DFT results

PBEsol ΔSCF on r²SCAN+rVV10 geometries gives an In atom (in C2H6In; bonded to 2 C, and to 3 Pt of the surface) of the adsorbed product of the step InMe3 → InMe2* + Me* on clean (111) surface of platinum (0.94 nm⁻² coverage) (remark: not checked against measurements; the program warned about the relaxation's electronic state; the product may have lower forms) a work-function-corrected In 3d5/2 core-level shift relative to In bonded to 3 C in gaseous InMe3 (adsorbate-free surface Φ added) of -1.32 eV.

r²SCAN ΔSCF on r²SCAN+rVV10 geometries gives a surface In atom (bonded to 3 P, and to I of the adsorbate; 0.2 Å below the adsorbate-free surface's top heavy atom; one of 2 alike) beside reacted SiH2I2 (split into H2ISi (on In and P) and I (on In)) on bare InP (110) substrate (0.68 nm⁻² coverage) (remark: its lab check passed, but had no case like this; other products may be lower) an In 3d5/2 BE shift from the substrate signal of 0.13 eV, an initial-state contribution to the substrate-referenced indium 3d5/2 binding-energy shift of -0.09 eV and an In 3d5/2 core-level shift from the substrate line (final-state part only) of 0.22 eV.

PBEsol ΔSCF on r²SCAN+rVV10 geometries gives a surface In atom (bonded to 4 O, and to F of the adsorbate; 1.0 Å below the adsorbate-free surface's top heavy atom) beside reacted F2 (split into 2 × F (on In)) on clean bixbyite In2O3(111) surface (0.56 nm⁻² coverage) (remark: its lab check passed, but had no case like this; other products may be lower) an In 3d5/2 BE shift from the substrate signal of 0.78 eV.

HSE06 ΔSCF on r²SCAN+rVV10 geometries gives an In atom (bonded to 3 Cl, and to 2 O of the surface) of intact adsorbed InCl3 on hydroxylated (-111) surface of monoclinic HfO2 with 2.3 terminal and 2.3 bridging OH groups per nm² (0.76 nm⁻² coverage) (remark: not checked against measurements) an In 3d5/2 binding energy shift relative to In bonded to 3 Cl in gas-phase InCl3 of -2.94 eV.

r²SCAN ΔSCF on r²SCAN+rVV10 geometries gives a surface In atom (bonded to 3 As, and to 2 O of the adsorbate; 2.4 Å below the adsorbate-free surface's top heavy atom) beside intact adsorbed RuO4 on bare In0.5Ga0.5As(110) (coverage 0.69 per nm²) (remark: its lab check passed, but had no case like this; the alloy is an ordered stand-in; a bond of the surface opens) an In 3d5/2 BE shift from the substrate signal of 0.02 eV, an initial-state contribution to the substrate-referenced indium 3d5/2 binding-energy shift of -0.23 eV and an In 3d5/2 core-level shift from the substrate line (final-state part only) of 0.25 eV.

PBEsol ΔSCF on r²SCAN+rVV10 geometries gives an In atom (in C2H6In; bonded to 2 C, and to 2 Ge of the surface) of the adsorbed product of the step InMe3 → InMe2* + Me* on bare Ge(100), with buckled dimers (p(2×2)) (coverage 0.78 per nm²) (remark: not checked against measurements; the product may have lower forms) a binding-energy shift ΔEB of the In 3d5/2 peak from In with 3 C neighbours in trimethylindium vapour of -1.95 eV.

r²SCAN ΔSCF on r²SCAN+rVV10 geometries predicts that an In atom (bonded to 3 Br, and to O of the surface) of intact adsorbed InBr3 on OH-terminated α-cristobalite SiO2(101) bearing 4.9 single Si–OH groups per square nanometer (0.61 nm⁻² coverage) (remark: not checked against measurements) has an In 3d5/2 binding energy shift relative to In bonded to 3 Br in gas-phase InBr3 of -1.27 eV, an In 3d5/2 XPS shift due to initial-state effects, relative to In with 3 bonded Br neighbors in InBr3 vapor of -0.68 eV and an electronic relaxation part of the indium 3d5/2 XPS shift, referenced to In attached to 3 Br in InBr3 vapour of -0.59 eV.